- gas-phase oxidative addition Ru(acac)2(CO) + H2 → RuH2(acac)2(CO), acac: acetylacetonate: PW6B95-D3(BJ)//ωB97X-D3(BJ) (remark: the same calculation in ωB97M-V missed its lab check on transition metals' reaction enthalpies; a species has a lower, rearranged form) enthalpy of reaction at 298 K 42.3 kJ/mol